Relaxed structures from a DFT study of these cases:
- the reaction Ti(NMe2)* + F* + HNMe2(g) → Ti(NMe2)2* + HF(g) at a top Ti atom (originally bonded to 4 O and 2 F) on fluorinated anatase TiO2(101), with 10.3 F per nm²
- the reaction Ti(NMe2)2* + 2 F* → Ti vacancy + TiF2(NMe2)2(g) at a top Ti atom (originally bonded to 4 O and 2 F) on fluorinated anatase TiO2(101), with 10.3 F per nm²
- the reaction Ti* + 4 F* → Ti vacancy + TiF4(g) at a top Ti atom (originally bonded to 4 O and 2 F) on fluorinated anatase TiO2(101), with 10.3 F per nm²
- the reaction Ti* + 4 F* + 2 HNMe2(g) → Ti vacancy + TiF2(NMe2)2(g) + 2 HF(g) at a top Ti atom (originally bonded to 4 O and 2 F) on fluorinated anatase TiO2(101), with 10.3 F per nm²
- the reaction Ti(NMe2)* + F* + Ga(NMe2)3(g) → Ti(NMe2)2* + GaF(NMe2)2(g) at a top Ti atom (originally bonded to 4 O and 2 F) on fluorinated anatase TiO2(101), with 10.3 F per nm²
- the reaction Ti* + 4 F* + 2 Ga(NMe2)3(g) → Ti vacancy + TiF2(NMe2)2(g) + 2 GaF(NMe2)2(g) at a top Ti atom (originally bonded to 4 O and 2 F) on fluorinated anatase TiO2(101), with 10.3 F per nm²
- a top Ti atom (originally bonded to 4 O and 2 F) carrying 1 NMe2 (the surface has 1 F fewer) on fluorinated anatase TiO2(101), with 10.3 F per nm²
- a top Ti atom (originally bonded to 4 O and 2 F) carrying 2 NMe2 (the surface has 2 F fewer) on fluorinated anatase TiO2(101), with 10.3 F per nm²

They can include metastable forms and reference structures, such as a clean host or a free molecule. Learned potentials proposed many of the starting structures, and made any amorphous part.

A slab (C4F22H12N2O84Ti48), relaxed in r2SCAN+rVV10 with the first 42 atoms held:
172
Lattice="11.3252 0 0 0 10.2475 0 0 0 35" pbc="T T F"
F 3.767 3.546 6.002
F 7.538 3.544 6.002
F 11.314 3.545 6
F 1.879 8.669 6.002
F 5.65 8.667 6.001
F 9.429 8.669 6.001
F 3.764 1.224 7.089
F 7.542 1.224 7.09
F 11.317 1.224 7.089
F 1.877 6.347 7.089
F 5.652 6.347 7.089
F 9.429 6.348 7.089
Ti 3.766 3.128 7.697
Ti 7.542 3.128 7.697
Ti 11.317 3.127 7.695
Ti 1.878 8.25 7.697
Ti 5.652 8.25 7.696
Ti 9.428 8.251 7.696
O 1.878 3.411 7.979
O 5.653 3.412 7.981
O 9.428 3.411 7.98
O 3.765 8.535 7.982
O 7.541 8.535 7.98
O 11.316 8.536 7.98
O 3.765 4.921 8.495
O 7.541 4.921 8.493
O 11.316 4.92 8.493
O 1.878 10.044 8.495
O 5.653 10.044 8.493
O 9.428 10.045 8.494
Ti 3.766 0.142 8.724
Ti 7.541 0.141 8.724
Ti 11.317 0.142 8.724
Ti 1.879 5.265 8.725
Ti 5.654 5.265 8.725
Ti 9.43 5.266 8.725
O 3.767 1.957 9.402
O 7.542 1.957 9.403
O 11.316 1.958 9.403
O 1.879 7.081 9.402
O 5.655 7.081 9.403
O 9.43 7.081 9.403
O 1.878 4.927 10.565
O 5.655 4.927 10.567
O 9.427 4.927 10.566
O 3.768 10.048 10.567
O 7.54 10.044 10.57
O 11.314 10.048 10.568
Ti 3.769 1.679 11.264
Ti 7.541 1.656 11.274
Ti 11.313 1.68 11.264
Ti 1.879 6.81 11.264
Ti 5.666 6.81 11.265
Ti 9.416 6.809 11.265
O 1.879 2.026 11.465
O 5.654 2.022 11.467
O 9.428 2.022 11.466
O 3.769 7.156 11.461
O 7.541 7.155 11.461
O 11.314 7.156 11.462
O 3.769 3.504 12.025
O 7.541 3.501 12.022
O 11.314 3.504 12.025
O 1.879 8.63 12.032
O 5.657 8.629 12.045
O 9.426 8.629 12.045
Ti 1.878 3.855 12.209
Ti 5.66 3.856 12.21
Ti 9.423 3.855 12.211
Ti 3.77 8.977 12.216
Ti 11.313 8.976 12.214
Ti 7.541 9.002 12.26
O 3.768 0.589 12.905
O 7.541 0.578 12.922
O 11.315 0.589 12.906
O 1.879 5.722 12.897
O 5.663 5.716 12.9
O 9.419 5.716 12.9
O 1.879 3.567 14.079
O 5.666 3.562 14.088
O 9.416 3.562 14.088
O 3.765 8.677 14.096
O 7.541 8.671 14.128
O 11.318 8.678 14.097
Ti 7.541 0.239 14.85
Ti 3.771 0.295 14.77
Ti 11.312 0.295 14.768
Ti 1.879 5.439 14.763
Ti 5.68 5.433 14.767
Ti 9.402 5.433 14.767
O 3.77 5.798 14.944
O 11.313 5.798 14.944
O 1.879 0.634 14.974
O 5.657 0.647 14.975
O 9.425 0.647 14.975
O 7.541 5.768 14.992
O 3.767 2.122 15.521
O 11.315 2.122 15.522
O 7.541 2.122 15.557
O 1.878 7.244 15.593
O 5.67 7.245 15.571
O 9.412 7.245 15.571
Ti 1.879 2.466 15.708
Ti 5.662 2.473 15.719
Ti 9.422 2.472 15.719
Ti 3.781 7.588 15.734
Ti 11.302 7.588 15.732
Ti 7.541 7.628 15.857
O 1.878 4.355 16.391
O 5.624 4.361 16.407
O 9.459 4.36 16.407
O 3.801 9.477 16.422
O 11.281 9.478 16.422
O 7.542 9.462 16.482
O 1.879 2.208 17.577
O 5.658 2.206 17.604
O 9.424 2.205 17.605
O 3.84 7.324 17.613
O 11.242 7.324 17.613
O 7.541 7.315 17.722
Ti 1.878 4.055 18.217
Ti 5.688 4.067 18.235
Ti 9.394 4.067 18.235
Ti 3.765 9.189 18.25
Ti 11.317 9.188 18.249
O 7.541 4.343 18.416
O 1.878 9.552 18.412
O 3.766 4.404 18.468
O 11.316 4.405 18.468
Ti 7.541 9.024 18.478
O 5.66 9.467 18.609
O 9.422 9.466 18.609
O 1.878 5.903 18.906
O 3.772 0.77 18.987
O 11.311 0.77 18.988
O 7.541 0.761 19.091
O 5.662 5.839 19.194
O 9.421 5.84 19.194
Ti 1.878 1.066 19.258
Ti 5.668 1.08 19.272
Ti 9.414 1.08 19.271
Ti 0.011 6.172 19.252
Ti 3.745 6.171 19.253
Ti 7.541 6.04 19.633
F 1.878 2.968 19.871
F 5.651 2.994 19.877
F 9.432 2.995 19.877
F 0.18 8.101 19.872
F 3.577 8.101 19.872
N 7.541 8.049 20.358
H 5.433 8.129 20.712
H 9.648 8.123 20.713
F 1.879 0.637 20.961
F 5.578 0.817 21.019
F 9.503 0.818 21.018
F 0.174 5.835 20.983
F 3.583 5.835 20.983
C 6.367 8.203 21.25
N 7.541 5.198 21.312
C 8.714 8.202 21.25
H 5.438 5.099 21.566
H 9.644 5.099 21.566
H 6.405 9.177 21.738
H 8.68 9.178 21.735
H 6.392 7.434 22.026
H 8.686 7.437 22.029
C 6.354 4.813 22.066
C 8.728 4.814 22.066
H 6.35 3.729 22.217
H 8.732 3.729 22.217
H 6.377 5.288 23.055
H 8.705 5.289 23.055

A slab (C4F22H12N2O84Ti48), relaxed in r2SCAN+rVV10 with the first 42 atoms held:
172
Lattice="11.3252 0 0 0 10.2475 0 0 0 35" pbc="T T F"
F 3.767 3.546 6.002
F 7.538 3.544 6.002
F 11.314 3.545 6
F 1.879 8.669 6.002
F 5.65 8.667 6.001
F 9.429 8.669 6.001
F 3.764 1.224 7.089
F 7.542 1.224 7.09
F 11.317 1.224 7.089
F 1.877 6.347 7.089
F 5.652 6.347 7.089
F 9.429 6.348 7.089
Ti 3.766 3.128 7.697
Ti 7.542 3.128 7.697
Ti 11.317 3.127 7.695
Ti 1.878 8.25 7.697
Ti 5.652 8.25 7.696
Ti 9.428 8.251 7.696
O 1.878 3.411 7.979
O 5.653 3.412 7.981
O 9.428 3.411 7.98
O 3.765 8.535 7.982
O 7.541 8.535 7.98
O 11.316 8.536 7.98
O 3.765 4.921 8.495
O 7.541 4.921 8.493
O 11.316 4.92 8.493
O 1.878 10.044 8.495
O 5.653 10.044 8.493
O 9.428 10.045 8.494
Ti 3.766 0.142 8.724
Ti 7.541 0.141 8.724
Ti 11.317 0.142 8.724
Ti 1.879 5.265 8.725
Ti 5.654 5.265 8.725
Ti 9.43 5.266 8.725
O 3.767 1.957 9.402
O 7.542 1.957 9.403
O 11.316 1.958 9.403
O 1.879 7.081 9.402
O 5.655 7.081 9.403
O 9.43 7.081 9.403
O 1.877 4.927 10.565
O 5.655 4.927 10.566
O 9.427 4.927 10.566
O 3.769 10.048 10.567
O 7.541 10.044 10.57
O 11.314 10.048 10.568
Ti 3.769 1.68 11.264
Ti 7.541 1.654 11.275
Ti 11.313 1.68 11.264
Ti 1.879 6.81 11.264
Ti 5.667 6.809 11.264
Ti 9.416 6.809 11.264
O 1.879 2.026 11.465
O 5.654 2.022 11.466
O 9.428 2.022 11.467
O 3.769 7.156 11.46
O 7.542 7.155 11.461
O 11.313 7.156 11.461
O 3.769 3.504 12.024
O 7.541 3.501 12.021
O 11.314 3.505 12.025
O 1.879 8.63 12.031
O 5.657 8.629 12.045
O 9.426 8.629 12.044
Ti 1.877 3.855 12.208
Ti 5.66 3.856 12.211
Ti 9.422 3.856 12.212
Ti 3.771 8.976 12.214
Ti 11.312 8.976 12.214
Ti 7.542 9.001 12.262
O 3.768 0.589 12.905
O 7.541 0.578 12.922
O 11.315 0.589 12.905
O 1.879 5.722 12.897
O 5.665 5.715 12.9
O 9.419 5.716 12.901
O 1.879 3.567 14.079
O 5.667 3.561 14.088
O 9.415 3.562 14.088
O 3.764 8.677 14.096
O 7.542 8.67 14.128
O 11.319 8.678 14.097
Ti 3.771 0.294 14.768
Ti 11.312 0.293 14.768
Ti 1.879 5.439 14.762
Ti 5.68 5.433 14.768
Ti 9.403 5.433 14.767
Ti 7.542 0.241 14.852
O 3.77 5.798 14.943
O 11.313 5.798 14.943
O 1.879 0.635 14.974
O 5.657 0.647 14.974
O 9.426 0.647 14.974
O 7.542 5.768 14.991
O 3.767 2.123 15.521
O 11.315 2.123 15.522
O 7.542 2.121 15.556
O 1.879 7.244 15.593
O 5.67 7.245 15.569
O 9.413 7.245 15.569
Ti 1.879 2.467 15.708
Ti 5.66 2.472 15.718
Ti 9.424 2.472 15.72
Ti 3.78 7.588 15.732
Ti 11.303 7.588 15.733
Ti 7.542 7.628 15.855
O 1.88 4.355 16.391
O 5.624 4.361 16.407
O 9.46 4.36 16.408
O 3.801 9.477 16.422
O 11.281 9.477 16.422
O 7.541 9.463 16.481
O 1.878 2.209 17.578
O 5.657 2.206 17.604
O 9.426 2.205 17.605
O 3.84 7.324 17.613
O 11.243 7.324 17.613
O 7.542 7.315 17.72
Ti 1.88 4.054 18.217
Ti 5.688 4.066 18.234
Ti 9.394 4.069 18.236
Ti 3.765 9.189 18.248
Ti 11.317 9.188 18.249
O 7.541 4.343 18.415
O 1.879 9.553 18.41
O 3.767 4.404 18.468
O 11.317 4.404 18.467
Ti 7.541 9.024 18.477
O 5.661 9.466 18.607
O 9.422 9.467 18.607
O 1.88 5.902 18.905
O 3.772 0.77 18.986
O 11.311 0.769 18.989
O 7.541 0.763 19.087
O 5.663 5.84 19.193
O 9.421 5.839 19.192
Ti 1.879 1.065 19.259
Ti 5.669 1.079 19.271
Ti 9.414 1.08 19.27
Ti 0.013 6.171 19.251
Ti 3.747 6.172 19.252
Ti 7.541 6.04 19.632
F 1.88 2.967 19.872
F 5.652 2.993 19.877
F 9.433 2.995 19.877
F 0.181 8.102 19.871
F 3.576 8.102 19.871
N 7.543 8.05 20.357
H 5.435 8.13 20.709
H 9.65 8.139 20.712
F 1.882 0.632 20.962
F 5.578 0.816 21.018
F 9.499 0.815 21.017
F 0.173 5.838 20.982
F 3.585 5.836 20.983
C 6.368 8.203 21.248
N 7.542 5.197 21.311
C 8.716 8.202 21.25
H 5.439 5.093 21.562
H 9.645 5.102 21.566
H 6.405 9.176 21.737
H 8.672 9.171 21.748
H 6.392 7.433 22.024
H 8.696 7.425 22.018
C 6.355 4.811 22.064
C 8.729 4.813 22.065
H 6.354 3.727 22.218
H 8.735 3.729 22.214
H 6.375 5.288 23.052
H 8.704 5.286 23.055

A molecule (C4F2H12N2Ti), relaxed in r2SCAN+rVV10:
21
C4F2H12N2Ti
Ti -0.49 -1.002 0.575
F -2.128 -1.027 1.302
F 0.448 -2.497 0.889
N 0.458 0.444 1.307
C 0.617 0.324 2.743
C 1.066 1.627 0.754
H 0.138 -0.589 3.113
H 0.156 1.17 3.27
H 1.676 0.275 3.026
H 2.148 1.648 0.947
H 0.638 2.538 1.194
H 0.91 1.662 -0.324
N -0.584 -0.656 -1.26
C 0.431 -1.099 -2.192
C -1.678 0.064 -1.878
H 0.889 -0.246 -2.71
H 0.006 -1.765 -2.953
H 1.219 -1.644 -1.669
H -1.318 0.973 -2.376
H -2.416 0.354 -1.128
H -2.182 -0.554 -2.631

A molecule (C4F2H12N2Ti), relaxed in r2SCAN+rVV10:
21
C4F2H12N2Ti
Ti -0.675 -1.182 -0.3
F -1.347 -2.155 1.033
F -0.842 -1.677 -2.003
N 1.179 -1.044 0.038
C 1.733 -1.017 1.375
C 2.112 -0.6 -0.975
H 0.994 -1.353 2.104
H 2.065 -0.008 1.657
H 2.602 -1.684 1.448
H 1.65 -0.629 -1.963
H 2.995 -1.253 -1.002
H 2.461 0.424 -0.786
N -1.476 0.525 -0.169
C -1.799 1.123 1.109
C -1.486 1.475 -1.261
H -2.808 1.555 1.091
H -1.097 1.927 1.371
H -1.774 0.373 1.902
H -0.772 2.294 -1.094
H -2.482 1.923 -1.375
H -1.233 0.983 -2.201
